First-principles data

r²SCAN+U predicts that RaFeO3 (space group R-3m) has a cell volume per atom of 14 A^3/atom.

r2SCAN meta-GGA predicts that BaAg2SiS4 (space group I222) has a cell volume per atom of 23 A^3/atom.